4H-SiC (P63mc), B on C's site next to O on C's site, 4H polytype, charge 0, spin 1/2, on the hexagonal site of C and the quasi-cubic site of C, about Cs symmetry, nucleus: C with 4 Si at 1.87 to 1.89 Å, 4.62 Å from the atom with the most spin / r2SCAN on HSE06 geometries (remark: in a test radical the isotropic part was over 25% off the all-electron value) / isotropic HFCC for ¹³C: 17.9 MHz / dipolar part of the ¹³C hyperfine interaction, (A∥ − A_iso)/2: 1.76 MHz